Calculated properties

| formula | case | functional | vacuum work function [eV] |
|---|---|---|---|
| ScPt2In | (110) film, about 9 Å thick, with Mg for the outermost In | MS0 | 4.06 |